When a two-dimensional structure of Mo4SSe3Te4 is calculated with PET-OMat-S (machine-learned potential) (remark: doubtful: the cell and its end members may not have kept one structure), the mixing energy relative to isostructural MoSeTe and MoSTe sheets is -1.097 meV per atom.